Computed values

Q: What does r²SCAN give for Ti$_2$RhPd$_5$ (Pbam, #55)?
A: The plasma frequency ω$_p$ is 3.34 eV, the root-mean-square Fermi velocity is 3.68 ×10⁵ m/s, the bulk resistivity × electron mean free path is 19.0 ×10⁻¹⁶ Ω m², the ω$_p$,min is 3.15 eV, the highest plasma frequency ω$_p$ in any direction is 3.51 eV and the ρλ product along the best axis is 17.7 ×10⁻¹⁶ Ω m².

Q: What does r2SCAN shifted to the HSE06 gap give for BaCuV$_2$O$_7$ (Pnma, #62)?
A: The absorption threshold for vertical transitions at α = 1 μm⁻¹ is 4.04 eV, the calculated blueshift of the absorption onset from the bandgap is 0.36 eV, the absorption threshold for vertical transitions at α = 10 μm⁻¹ is 5.26 eV, the direct-transition absorption coefficient α(589 nm) is 0.00 per μm and the ideal solar cell efficiency for a 0.5 μm thick absorber with direct absorption only is 0.0 %.

Task: estimate the r²SCAN result for Mg2Rh3In2 (R-3m).
Answer: hyperbolic bandwidth 0.00 eV and interband ε$_2$ averaged over 800–2500 nm 32

Q: What does r²SCAN give for TiPtZn (P-3m1)?
A: The density of states at the Fermi energy including spin-orbit interaction is 0.31 per eV per atom and the cohesion energy calculated with SO coupling is 4.52 eV atom⁻¹.